At the r²SCAN level, Cd3SnS2Se2 in No. 25 (in the Pb3SnS2Se2 lattice) shows a mean distance to the nearest neighbour of 2.683 Å and a mean distance from the Cd site to its 6 nearest neighbours of 3.050 Å.
According to PET-MAD-S 1.6 (machine-learned potential), Cu2ZnBr2I2 in P1 has an energy of formation of -0.64 eV per atom.
At the MACE-MPA-0 (machine-learned potential) level, Mg2Pb2Zn3S7 in Cm shows an energy of formation of -0.81 eV per atom.
According to r²SCAN+D3(BJ), NdOAt in No. 129 has a largest spin moment on one atom of 2.739 μB.
According to r²SCAN, Li4Sr4Bi3Sb in I4mm (-0.75% uniaxial strain along [100]) has a hole mass (harmonic mean over directions) of 0.237 m_e, an energy relative to the unstrained cell of 0.316 meV/atom and a uniaxial stress, positive in tension of -0.470 GPa.
At the r²SCAN level, Zr2Ru3CoSi2Ge in No. 38 shows a density of states within about 0.2 eV of the Fermi level of 0.543 states/eV per atom.
According to PBEsol+D3(BJ), monoclinic tetrathiafulvalene (C6H4S4) (at 2 GPa) has a calculated smallest direct gap of 1.026 eV.
According to HSE06, Ni3Te4 in No. 166 has a density of states within about 0.2 eV of the Fermi level of 0.521 states/eV per atom.
At the LDA level, Hf2C in No. 164 shows a density of states within about 0.2 eV of the Fermi level of 0.682 states/eV per atom and a mean Fermi velocity of 3.292 10⁵ m/s.
At the DD-r²SCANH level, C4H10Se in P21 (at 4 GPa) shows a calculated smallest direct gap of 5.752 eV.
At the rigid-ion Morse (force field) level, spinel cobalt ferrite (at 1.5 GPa) shows a volume of 10.2 Å³ per atom.
According to SevenNet-l3i5 (machine-learned potential), CoPtAl2 in No. 1 has a volume of 13.4 Å³ per atom.
According to HSE06, Pb4SnSe2Te3 in No. 166 (+1.5% equibiaxial strain in (0001)) has a calculated band gap of 0.58 eV.
At the PBEsol level, VW4Ge3 in No. 140 (-0.75% equibiaxial strain in (001)) shows an energy relative to the unstrained cell of 2.639 meV/atom and a mean in-plane stress, positive in tension of -3.816 GPa.
At the PBEsol level, AuAgCo2In2 in P3m1 shows a volume of 15.6 Å³ per atom.
According to PET-MAD-S 1.6 (machine-learned potential), Zn2InSb2 in No. 139 has a volume of 25.0 Å³ per atom.